Calculated properties

| crystal | space group | system | functional | remark | result |
|---|---|---|---|---|---|
| orthorhombic bismuth cobaltite | Pnma | V<sub>O</sub> (q = 0) defect (2-fold site), 40-atom supercell | PBEsol | doubtful | total spin moment m<sub>s</sub> of the cell 5.543 Bohr magnetons |
| orthorhombic GaZn<sub>2</sub>Ti<sub>3</sub> | Cmmm | (100) slab, 4.0 Å thin film | LDA | - | density of electronic states g(E) within roughly 0.2 eV on either side of the Fermi level 2.102 states/eV per atom |